Computed values

DFT-r2SCAN predicts that trigonal Co$_2$IrSn intermetallic [P3m1] has a formation energy of -0.10 eV per atom.

DFT-r2SCAN predicts that rhombohedral Ta$_6$Co$_6$Al intermetallic [R$\bar{3}$m] has a formation energy of -0.22 eV per atom.

r2SCAN+rVV10 gives triclinic Ga$_2$GeTe$_4$ [P1] a formation energy of -0.27 eV per atom.

DFT-r2SCAN gives ScSi3N5 [Pnma] a formation energy of -1.40 eV per atom.

DFT-r2SCAN predicts that orthorhombic Li$_2$Ca$_9$Ni$_2$Pd$_5$N$_4$ [Pmm2] has a formation energy of -0.69 eV per atom.

DFT-r2SCAN predicts that tetragonal Sc$_2$W intermetallic [P4/nmm] has a formation energy of 0.07 eV per atom.

DFT-r2SCAN gives orthorhombic TiMoAl$_2$ intermetallic [Pmmm] a formation energy of -0.36 eV per atom.

r2SCAN+U gives hexagonal iron ruthenium oxide Fe$_5$Ru$_3$O$_{15}$ [P6$_3$22] a formation energy of -1.41 eV per atom.

DFT-r2SCAN gives monoclinic titanium molybdenum germanide TiMoGe$_2$ [C2/c] (NSP calculation) a formation energy of -0.40 eV per atom.

DFT-r2SCAN predicts that cubic Y$_3$HfPt$_4$PbBi$_3$ [P$\bar{4}$3m] has a formation energy of -1.06 eV per atom.

DFT-r2SCAN gives orthorhombic As$_4$TeO$_{13}$ [Imma] a formation energy of -1.04 eV per atom.

r2SCAN+U predicts that monoclinic CaFe$_8$In$_4$V$_2$O$_{24}$ [C2/m] has a formation energy of -1.96 eV per atom.

r2SCAN+U predicts that triclinic Ni$_2$MnGeO$_6$ [P$\bar{1}$] has a formation energy of -1.60 eV per atom.

DFT-r2SCAN gives orthorhombic Mn$_2$Ni$_2$SiAs [Pmc2$_1$] a formation energy of -0.45 eV per atom.

revTPSS predicts that orthorhombic Hf$_3$BC$_2$ [Cmcm] has a formation energy of -0.99 eV per atom.

r2SCANh gives B2 cesium iodide a formation energy of -1.81 eV per atom. When it is measured, the formation enthalpy is -337 kJ/mol (298 K).

r2SCAN+rVV10 gives rock-salt magnesium telluride a formation energy of -0.99 eV per atom. In experiments on MgTe (wurtzite (B4), P63mc), the formation enthalpy is -208 kJ/mol (298 K).

r2SCAN+rVV10 gives BaSc2(SeO3)4 [P-1] a formation energy of -2.04 eV per atom.

DFT-r2SCAN predicts that monoclinic barium strontium beryllium oxide Ba$_2$Sr$_2$BeO$_5$ [C2/m] has a formation energy of -2.83 eV per atom.

r2SCAN+U gives orthorhombic cobalt manganese titanium oxide CoMnTiO$_4$ [Imma] a formation energy of -2.33 eV per atom.

r2SCAN+U predicts that trigonal DyCrTeO$_6$ [P$\bar{3}$1c] has a formation energy of -2.42 eV per atom.

DFT-r2SCAN gives triclinic barium strontium molybdenum selenide BaSr$_2$MoSe$_6$ [P1] a formation energy of -1.58 eV per atom.

r2SCAN+rVV10 predicts that trigonal zirconium tin selenide Zr$_2$SnSe$_5$ [P3m1] has a formation energy of -1.27 eV per atom.

r2SCAN+rVV10 predicts that monoclinic magnesium vanadium selenide MgV$_2$Se$_4$ [P2$_1$/m] has a formation energy of -1.06 eV per atom.